According to r²SCAN+SOC, a (0 1 0)-oriented surface of Br5Li3Tl2 (space group C2/m) (4.2 Å film) (remark: doubtful: it includes the strain energy of another functional's geometry) has a surface energy of 0.17 J/m². At the r²SCAN+D3(BJ)+SOC level, a (11-20)-oriented surface of LaPSY (space group R3m) (10.1 Å film) (remark: doubtful: it includes the strain energy of another functional's geometry) shows a surface energy of 1.48 J/m². According to HSE06, a (10-11)-oriented surface of Pd3S2 (space group R32) (17.5 Å film) (remark: doubtful: it includes the strain energy of another functional's geometry) has a surface energy of 0.47 J/m². At the PET-OMAD-S (machine-learned potential) level, a (10-10)-oriented surface of ordered ScTe0.5Se0.5 (space group R-3m) (11.4 Å film) shows a surface energy of 0.94 J/m². At the OFR2 level, a (1 0 0)-oriented surface of AsO5Ta (space group P4/n) (13.3 Å film) (remark: doubtful: it includes the strain energy of another functional's geometry) shows a surface energy of 1.18 J/m². At the MEAM (force field) level, the (001) surface of Ag4Cu (space group C2/c) (6.9 Å film) shows a surface energy of 0.80 J/m². At the HISS level, a (0 0 1)-oriented surface of CdZr (space group P4/nmm) (8.9 Å film) (remark: doubtful: it includes the strain energy of another functional's geometry) shows a surface energy of 2.52 J/m². According to PBEsol, a (10-10)-oriented surface of PbSSeSn (space group R-3m) (3.6 Å film) has a surface energy of 0.46 J/m². At the PBEsol level, a (11-20)-oriented surface of MnSe (space group P6_3/mmc) (7.5 Å film) (remark: not the ground state) shows a surface energy of 0.69 J/m². According to vdW-DF-cx, a (11-20)-oriented surface of RuTi4 (space group R-3m) (6.6 Å film) (remark: doubtful: it includes the strain energy of another functional's geometry) has a surface energy of 2.40 J/m². At the Stillinger-Weber (force field) level, a (0 1 0)-oriented surface of Cd3S3SeZn (space group Cm) (10.2 Å film) shows a surface energy of 0.90 J/m². According to HSE06, a (1 0 1)-oriented surface of Ag2ScY3 (space group P4/mmm) (13.6 Å film) (remark: doubtful: it includes the strain energy of another functional's geometry) has a surface energy of 1.11 J/m².